Simulation summary

At the DFT-PBEsol level, a neutral Bi-on-Sr antisite in SrBi2ZrO6 (R3, rhombohedral) (40-atom supercell, elemental reference states) shows a defect formation energy of 5.3 eV.

At the DFT-PBEsol level, neutral B in an interstitial position in Y2SiSe (P4/mmm, tetragonal) (32-atom supercell, elemental reference states) shows a defect formation energy of 1.3 eV.

According to SevenNet-0 (machine-learned potential), a neutral In vacancy (12-fold site) in Sr2IrAuIn4 (Amm2) (32-atom cell, from the pure elements) has a defect formation energy of 1.1 eV.

At the DFT-r2SCAN level, a neutral Sb-on-Al antisite (next to 1 As and 3 P) in Al4PAsSb2 (R3m, rhombohedral) (32-atom supercell, elemental reference states) shows a defect formation energy of 2.3 eV.

According to DFT-r2SCAN, a neutral Ba-site vacancy (next to 2 Au and 1 Rh) in Ba8RhAu2Cu (P2/m, monoclinic) (24-atom supercell, elemental reference states) has a defect formation energy of 1.9 eV.

According to DFT (LDA), a neutral Te vacancy (site 4 of 6) in CsSiTe3 (Cc) (40-atom cell, from the pure elements) (remark: doubtful: it includes the strain energy of another functional's geometry) has a defect formation energy of 1.5 eV.

At the DFT-r2SCAN level, a neutral Ru-on-Al antisite (site 3 of 6) in WRuCu2Al6 (Amm2, orthorhombic) (30-atom supercell, elemental reference states) shows a defect formation energy of -0.7 eV.

According to DFT-HSE06, a neutral Ni-on-Mg antisite (next to 10 Mg, 1 Ni and 1 Sn) in Mg14NiSn (P-6m2, hexagonal) (32-atom supercell, elemental reference states) (remark: doubtful: it includes the strain energy of another functional's geometry) has a defect formation energy of 0.2 eV.

According to DFT-r2SCAN, a neutral O-site vacancy (next to 1 Fe and 1 Hf) in Ba3HfFe2O9 (P-3m1, trigonal) (30-atom supercell, elemental reference states) has a defect formation energy of 2.5 eV.

At the r2SCAN+SOC level, a neutral Ti-on-Ga antisite in Ti2Ru3Ga (P-3m1, trigonal) (36-atom supercell, elemental reference states) (remark: doubtful: it includes the strain energy of another functional's geometry) shows a defect formation energy of -0.6 eV.

At the DFT-r2SCAN level, a neutral Pb-on-Sn antisite in MgPbSnS3 (P3m1, trigonal) (24-atom supercell, elemental reference states) shows a defect formation energy of -0.6 eV.

According to DFT-PBEsol, a neutral O interstitial in Ti3RuPd4 (P4/mmm) (32-atom cell, from the pure elements) has a defect formation energy of -2.1 eV.

At the DFT-r2SCAN level, a neutral Br vacancy (next to 1 Hg) in Cs2PtHgBr6 (I4/mmm) (30-atom cell, from the pure elements) shows a defect formation energy of 2.0 eV.

According to DFT-r2SCAN, a neutral Te-site vacancy (site 4 of 4) in Cd4ZnSeTe4 (Cm, monoclinic) (30-atom supercell, elemental reference states) (remark: doubtful: it includes the strain energy of another functional's geometry) has a defect formation energy of 2.5 eV.

At the DFT-r2SCAN level, a neutral Cs-site vacancy in CsAgAu2Se2 (C2/m, monoclinic) (36-atom supercell, elemental reference states) shows a defect formation energy of 3.6 eV.

At the MACE-MPA-0 (machine-learned potential) level, a neutral Pt-on-Ag antisite in Pt3Ag (C2/m, monoclinic) (supercell of 36 atoms, under silver-rich conditions) shows a defect formation energy of 0.3 eV.